We ran r²SCAN molecular dynamics on one impact of a neutral 25 eV F atom on bare (111) face of Cu (incident along the normal, aimed at a point 0.1 Å from the highest Cu atom, on a line that passes 0.10 Å from Cu at the top and 1.36 Å from Cu 2.1 Å below the top, slab at 0 K, depths below the host's highest atom, negative above it) (remark: the pseudopotentials make the closest collision's repulsion too low; one trajectory, not a mean) and found that its substrate kinetic energy Ek at 575.2 fs is 3.76 eV.